{"formula": "FeCo2Ni", "sg": "P2/m", "xc": "SCAN+rVV10", "net spin moment [μB/atom]": 1.8}